Calculated properties

Formula & Space group & Case & Theory & Remark & Result & measured \\
\hline
AlCl3/InP(100)-(2×2), P dimers with one H apiece & - & coverage 0.72 per nm², intact & RPBE-D3//r2SCAN+rVV10 & not checked against measurements & ΔE$_{ads}$ relative to ½ Al$_2$Cl$_6$(g) -1.12 eV & - \\
amorphous 2:2:1 indium-gallium-zinc oxide & - & O atom (bonded to 1 In, 2 Ga and 1 Zn; 2.91 Å from the defect) at interstitial H (charge -1; as a hydroxyl; nearest metals Ga at 2.4 Å, Zn at 2.6 Å, Zn at 2.6 Å, In at 2.8 Å and Ga at 2.9 Å) & HSE06 on r2SCAN geometries & such values missed their lab check; a learned potential made the glass; it may ionize in a larger cell; metals trap two of the electrons, and in HSE06 such forms are almost never as stable as charge +1 & C_Q(¹⁷O) 2.99 MHz & - \\
adsorbate-free anatase TiO$_2$(101) & - & ordered monolayer of the thiol C8H18S (R-SH → RS* + H*, R = octyl, H* on a surface anion), molecules packed at 5.17 per nm², 2 to a cell & rev-vdW-DF2 & this kind of calculation missed its lab check; such changes were mostly too negative; protons moved, so the layer isn't quite the equation's product & coating-induced work function change Δφ from the vacuum level shift under flat-band conditions -1.34 eV & - \\
I-atom loss on electron ionization of gaseous AlHI$_2$ (products: AlHI⁺ + I + 2 e⁻) & - & - & r2SCAN-D4//ωB97X-D3(BJ) & not checked against measurements & 0 K thermochemical limit for the reaction 10.67 eV & - \\
OSG (SiCOH) with two methyl groups per three Si atoms (modeled as Si$_{27}$C$_{18}$O$_{45}$H$_{54}$) & - & reaction Si-O + H2S → Si-SH + H-O of one molecule with one Si-O bond, one bond selected for low E$_{TS}$, r = 1.63 Å, CN(attacked Si) = 4 O, CN(leaving O) = 2 Si, θ(Si–O–Si) = 126° & r2SCAN+rVV10 & this method missed its lab check on reaction energies; the glass is a bond-switching model & energy of the product minus that of the free molecule plus the empty glass 0.16 eV & - \\
zinc-blende aluminum antimonide & - & Ru substitutional on Al & DD-RSH-CAM & a charge may not be stable & PL band width W(300 K) for hole capture by the -1 state 0.24 eV & - \\
bare (001) surface of C54-TiSi$_2$ & - & surface Ti atom (bonded to 2 H and 8 Si, and to B of the adsorbate; 0.1 Å above the adsorbate-free surface's top heavy atom) beside reacted B2H6 (rearranged), coverage = 0.64/nm2 & r2SCAN+rVV10 & the thin slab distorts; the surface is metastable, as it has a lower form; other products may be lower & shortest Ti–H bond length 2.08 Å; largest bonded Ti–H distance 2.12 Å; shortest Ti–Si bond length 2.64 Å; largest bonded Ti–Si distance 2.87 Å; length of the Ti-B bond to the adsorbed species 2.49 Å & - \\
interstitial O in amorphous In2O3 & - & at a site where it rests at charge 0 as a peroxide ion, with O bonded to In at 2.20 Å, In at 2.49 Å, In at 2.58 Å, In at 2.65 Å, and O bonded to In at 2.21 Å, In at 2.27 Å, In at 2.31 Å & DD-PBE0 & a learned potential made the glass; not checked against measurements, and a related check on crystals missed; a single hole may be bound too weakly; one site in one model & (−/0) thermodynamic transition level below the conduction band edge -0.16 eV; (2−/−) thermodynamic transition level below the conduction band edge 0.79 eV; (−/0) thermodynamic transition level above the valence band edge 2.70 eV; (2−/−) thermodynamic transition level above the valence band edge 1.74 eV & - \\
SiO$_2$/Si(110) (model 2) & - & O atom (bonded to 2 Si at 1.62 to 1.63 Å with an angle of 154°; 0.8 Å into the Si from the interface) in a stack & HSE06 ΔSCF & atoms' shifts narrowly missed their lab check; one small model of the interface; includes this model's interface dipole & O 1s core-electron binding energy shift (ΔCEBE), with the a-SiO$_2$ interior average set to zero -1.13 eV & - \\
Ta$_2$AlC & P6$_3$/mmc & Ru substitutional on C & optB86b-vdW on r2SCAN geometries & not checked against measurements & dissolution energy of Ru with bulk Ru and diamond as reference states 7.05 eV & - \\
GaN (wurtzite), Li content 12.5% and Ti content 25% of cation sites & - & 0 GPa, Ga$_{30}$Ti$_{12}$Li$_6$N$_{48}$ quasirandom supercell, single configuration & DFT (LDA) & the same calculation in r2SCAN+rVV10 missed its lab check & high-frequency dielectric constant perpendicular to the c axis 6.60; high-frequency dielectric constant parallel to the c axis 7.04 & - \\
amorphous indium gallium oxide with an atomic In:Ga ratio of 3:1 & - & In atom (bonded to 6 O; 3.88 Å from the defect) at an O vacancy (charge 0; the missing O was bonded to 2 In and 1 Ga; nearest metals Ga at 1.6 Å, In at 2.0 Å, In at 2.2 Å, Ga at 3.0 Å and In at 3.5 Å) & DFT (r2SCAN) & not checked against measurements; a learned potential made the glass; with the core hole its sign may differ & In 1s binding energy shift in the initial-state approximation, relative to the In mean in the pristine film -0.33 eV; initial-state contribution to the In 1s binding energy shift, referenced to the same atom with no defect present 0.01 eV & - \\
XeF$_2$ on amorphous InGaZnO$_4$ with 6.9 OH/nm² & - & associative (non-dissociative) adsorption at 0.86 nm⁻² & RPBE-D3//r2SCAN+rVV10 & not checked against measurements; one small patch, and a learned potential made the glass; the surface is metastable, as it has a lower form; at best metastable, as a reacted form is lower in r2SCAN+rVV10 & electronic adsorption energy ΔE$_{ads}$, exothermic negative -0.67 eV & - \\
CH$_2$NC* on mixed Ru/Si-terminated RuSi(110) (CsCl structure) & - & - & r2SCAN+rVV10//rev-vdW-DF2 & the same calculation in rev-vdW-DF2 missed its lab check & formation energy referenced to gas-phase CH$_4$, NH$_3$ and H$_2$ 3.99 eV & - \\
a Si dangling bond (backed by three Si) near the interface of HfO2/SiO2 on Si(001) & - & 0.6 Å into the Si from interface 4, the lower (001) face of Si against SiO2, total charge 0, reaction: Si• + H2 → Si-H + H & RPBE & one path at one site in one model; the released atom ends up bonded, not free; an end point may not be fully relaxed; the same calculation in HSE06 missed its lab check & IS energy referenced to the separated reactants, neutral dangling bond and gas-phase H$_2$ 0.60 eV; reaction energy ΔE$_r$ with non-interacting reactants and non-interacting products 1.50 eV & - \\
N2H4 adsorbed on N/Ti-terminated TiN(100) & - & - & rev-vdW-DF2 & - & change in zero-point energy upon adsorption 0.08 eV; net QTAIM charge on the adsorbate 0.00 e; work function change upon adsorption at one adsorbate per 1.07 nm² -0.83 eV; highest unscaled harmonic adsorbate frequency ω$_{max}$ 3384 cm^-1 & - \\
electron-impact fragmentation of COF$_2$ gas into the cation CF$_2$⁺ and the atomic anion O⁻ & - & - & PBE0-D3(BJ)//ωB97X-D3(BJ) & not checked against measurements & 0 K thermochemical limit for the reaction 16.66 eV & - \\
amorphous In-Zn oxide (In:Zn = 1:2) & - & In atom (bonded to 5 O; 3.56 Å from the defect) at interstitial H (charge -1; as H on metal; nearest metals Zn at 1.7 Å, Zn at 1.7 Å, Zn at 1.8 Å, Zn at 2.8 Å and In at 3.2 Å) & LAK on r2SCAN geometries & such values missed their lab check, which had only other elements; a learned potential made the glass; it may ionize in a larger cell; usually not the lowest form at this charge & C_Q(¹¹⁵In) 132 MHz & - \\
amorphous SiO2 with 4.1 OH per nm² & - & reaction O-H* + RuO4 → O-RuO3(OH)* at a full inhibitor layer of trimethoxy(propyl)silane (bound by Si(nPr)(OMe)3 + H* → SiC5H13O2* + CH4O; 2.8 per nm²), 1.45 nm² cell & r2SCAN+rVV10 & an unconfirmed saddle; one patch of a glass that a learned potential made; the slab has a lower form & Bader charge of the reacting H atom at the transition state 0.66 e; Bader charge of the reacting Ru atom at the transition state 2.43 e & - \\
β-Ga$_2$O$_3$:Ta (C2/m, [Ta] = 6.3×10²⁰ cm⁻³, on 1.67% of Ga sites) & - & neutral dopant in a periodic supercell, site coordinated by 6 O, undoped r2SCAN lattice parameters, without SOC & TASK on r2SCAN geometries & not checked against measurements & fraction of the conduction band edge state on tantalum 2.2 %; CB edge exchange splitting (minority spin minus majority spin) -0.006 eV & - \\
ZrSi2 & Cmcm & (011) surface, outer planes as cut: Si/Si/Zr/Si2 at depths of 0.0/0.4/0.6/1.1 Å, axes: 3.7 × 14.8 × 3.7 Å & rev-vdW-DF2 & not checked against measurements; the surface reconstructs far from this termination & workfunction 4.50 eV & ZrSi2 (Cmcm): work function 3.95 eV \\
gaseous N,N'-dimethyl-2,4-pentanediimine (enamine) (Hnacnac) & - & N atom (bonded to H and 2 C; donating an H bond to N), isolated molecule & r2SCAN+rVV10 & - & bond length d(N-H) 1.04 Å; shortest N–C bond length 1.34 Å; largest bonded N–C distance 1.44 Å; hydrogen-bond distance from the donated H to the N acceptor 1.76 Å & - \\
gas-phase dissociative ionization e⁻ + Mn(MeCp)(CO) → Mn(MeCp)⁺ + CO + 2 e⁻ & - & - & B2GP-PLYP-D3(BJ)//ωB97X-D3(BJ) & not checked against measurements; spin-contaminated & 0 K thermochemical limit for the reaction 6.97 eV & - \\
polar orthorhombic (Pca21) Hf0.5Zr0.5O2 with Ga on 6.25% of the cation sites and compensating vacancies on 1.56% of the O sites & - & (001) film at -1% biaxial strain, one quasi-random Hf15Zr15Ga2O63 cell & r2SCAN+rVV10 & - & effective coordination number of O 3.4; mean interatomic distance from O to its bonded neighbors 2.116 Å & - \\
gas-phase dissociation InMe(vinyl)⁺ → InMe + C2H3⁺ & - & - & ωB97M-V//ωB97X-D3(BJ) & not checked against measurements & ΔE$_{diss}$(0 K) 4.02 eV & - \\
Al(Me-amd)(C$_2$H$_5$)$_2$* → Al(C$_2$H$_5$)$_2$* + Me-amd* on Al/Co-terminated CoAl(110) & - & Me-amd: N,N'-dimethylacetamidinate & harmonic transition-state theory on rev-vdW-DF2 & this method missed its lab check on barriers & base-10 logarithm of the forward reaction rate constant in s⁻¹ at 200 °C 11.9; base-10 logarithm of the forward reaction rate constant in s⁻¹ at 300 °C 12.1; base-10 logarithm of the forward reaction rate constant in s⁻¹ at 400 °C 12.3; log10(k$_{rev}$/s⁻¹) at 300 °C, per site at unit coverages 9.8; log10 of the reactive sticking probability at 300 °C 0.0 & - \\
wurtzite AlN & P63mc & B on Al's site next to interstitial H, charge -1, atom: N with 1 B at 1.63 Å and 3 Al at 1.90 to 1.92 Å, 1.6 Å from the defect & PBEsol ΔSCF on r2SCAN geometries & such values missed their lab check & N 1s binding energy shift with respect to the pristine bulk -0.25 eV & - \\
GaAs (F-43m) with 6.25% of the Ga atoms replaced by Cd (1.4×10²¹ cm⁻³) & - & regularly spaced neutral dopants, constrained to the pristine r2SCAN cell, no SO coupling & TASK on r2SCAN geometries & not checked against measurements & shift of the valence band maximum on doping, referenced to the host atomic cores 0.193 eV; Bloch spectral weight of the VB edge 92 %; percentage contribution of cadmium to the valence band maximum (VBM) 4.4 %; CBM shift upon doping, with host-core alignment 0.145 eV; retained spectral weight at the conduction band minimum (CBM) 93 %; fraction of the conduction band edge state on cadmium 0.9 % & - \\
wurtzite indium(III) nitride & P6$_3$mc & Ta interstitial defect & DD-RSH-CAM & the guest may have taken a host atom's site & nearest-neighbour Ta–N distance, charge state +5 1.94 Å & - \\
H interstitial near the interface of coherent Si$_{0.5}$Ge$_{0.5}$ on Si(001) & - & in the Si$_{0.5}$Ge$_{0.5}$, 7.4 Å from interface 1, relaxed at charge +1 with bonds to 1 Ge + 1 Si and at charge -1 with bonds to 1 Si & TASK & one site in one model; shallow levels aren't counted & equilibrium charge state with E$_F$ = E$_{VBM}$ of Si$_{0.5}$Ge$_{0.5}$ 1 e; most stable defect charge when the Fermi energy is at the bottom of the Si$_{0.5}$Ge$_{0.5}$ conduction band -1 e & - \\
gas-phase dissociative electron attachment e⁻ + AlH2(OSiMe3) → AlH2 + OSiMe3⁻ & - & - & r2SCAN-D4//ωB97X-D3(BJ) & not checked against measurements & 0 K thermochemical limit for the reaction 2.74 eV & - \\
MoP & P-6m2 & free-standing 1.2 nm diameter [10-10] nanowire, 44 atoms per repeat, as Mo22P22, 300 K, current along the wire & RPBE on rescaled r2SCAN geometries & not checked against measurements; functionals differ widely on its moments; the k-mesh may miscount a channel & ballistic conductance for a Fermi level shift of -0.2 eV 4.27 G₀; ballistic conductance for a Fermi level shift of -0.1 eV 4.39 G₀; ballistic conductance for a Fermi level shift of +0.1 eV 3.44 G₀; ballistic conductance for a Fermi level shift of +0.2 eV 2.56 G₀ & - \\